{"compound": "gaseous Mo2Cl10 in the saturated vapor over solid Mo2Cl10", "system": "molecular crystal, SG P21/c, 4 f.u./primitive cell", "method": "PBE0-D4//rev-vdW-DF2", "remark": "the same calculation in rev-vdW-DF2 missed its lab check on differences between like compounds; melting and decomposition are ignored; the crystal's vibrations may need more k-points; the crystal's electronic state is unsure", "molar fraction at a saturation vapour pressure of 1 Torr": 2.2e-05}
{"compound": "gaseous Bi2F10 in the saturated vapor over solid BiF5", "system": "chain structure, space group I4/m, 1 formula unit per primitive cell", "method": "PBE0-D4//rev-vdW-DF2", "remark": "the same calculation in rev-vdW-DF2 missed its lab check on differences between like compounds; melting and decomposition are ignored; the crystal's bond lengths may be wrong, to judge by measurements", "molar fraction at a saturation vapour pressure of 1 Torr": 0.58}
{"compound": "gaseous ZrC17H34O6 in the saturated vapor over solid Zr2(C8H13O3)2(OiPr)6 (C8H13O3 has SMILES CC([O-])=CC(=O)OC(C)(C)C)", "system": "molecular crystal, SG P-1, 2 f.u./primitive cell", "method": "r2SCAN-D4//rev-vdW-DF2", "remark": "the same calculation in rev-vdW-DF2 missed its lab check on differences between like compounds; melting and decomposition are ignored; this method overstates metal-organics' vapor pressures, on average over tenfold; a very soft mode may overstate the entropy and pressure", "molar fraction at a saturation vapour pressure of 1 Torr": 0.13}
{"compound": "gaseous AlC12H26NO3 in the saturated vapor over solid Al2(C11H23NO3)2(Me)2 (C11H23NO3 has SMILES COCCN(CC(C)(C)[O-])CC(C)(C)[O-])", "system": "molecular crystal in the P-1 structure, primitive cell of 1 formula unit", "method": "rev-vdW-DF2", "remark": "this method missed its lab check on differences between like compounds; melting and decomposition are ignored; this method overstates metal-organics' vapor pressures, on average over tenfold; this functional's sublimation energies depend on the pseudopotentials", "molar fraction at a saturation vapour pressure of 1 Torr": 0.026}
{"compound": "gaseous Ag4(C10H17N2)4 in the saturated vapor over solid Ag4(C10H17N2)4 (C10H17N2 has SMILES CC1(C)CC2CC(C)(C)[N-]C2=N1)", "system": "molecular crystal, space group Fddd, 2 formula units per primitive cell, an ordered model of a disordered crystal", "method": "r2SCAN+rVV10//rev-vdW-DF2", "remark": "the same calculation in rev-vdW-DF2 missed its lab check on differences between like compounds; melting and decomposition are ignored", "molar fraction at a saturation vapour pressure of 1 Torr": 1}
{"compound": "gaseous In2(C4H11OSi)2(CH2SiMe3)4 in the saturated vapor over solid In2(C4H11OSi)2(CH2SiMe3)4 (C4H11OSi has SMILES C[Si](C)(C)C[O-], CH2SiMe3 has SMILES C[Si](C)(C)[CH2-])", "system": "hypothetical P-1 molecular crystal with 2 formula units in the primitive cell, packing taken from the Ga analog", "method": "PBE0-D4//rev-vdW-DF2", "remark": "the same calculation in rev-vdW-DF2 missed its lab check on differences between like compounds; melting and decomposition are ignored; this method overstates metal-organics' vapor pressures, on average over tenfold; a very soft mode may overstate the entropy and pressure", "molar fraction at a saturation vapour pressure of 1 Torr": 1}
{"compound": "gaseous GaC9H21S3 in the saturated vapor over solid Ga2(C3H7S)6 (C3H7S has SMILES CC(C)[S-])", "system": "molecular crystal, space group P-1, Z = 1 per primitive cell, hypothetical packing taken from the Al analogue, ordered model of a disordered crystal", "method": "r2SCAN-D4//rev-vdW-DF2", "remark": "the same calculation in rev-vdW-DF2 missed its lab check on differences between like compounds; melting and decomposition are ignored; this method overstates metal-organics' vapor pressures, on average over tenfold", "molar fraction at a saturation vapour pressure of 1 Torr": 0.27}
{"compound": "gaseous SnC2H6S in the saturated vapor over solid Sn3(Me)6S3", "system": "P43212 molecular crystal, primitive cell of 4 formula units", "method": "r2SCAN-D4//rev-vdW-DF2", "remark": "the same calculation in rev-vdW-DF2 missed its lab check on differences between like compounds; melting and decomposition are ignored; this method overstates metal-organics' vapor pressures, on average over tenfold", "molar fraction at a saturation vapour pressure of 1 Torr": 1.1e-18}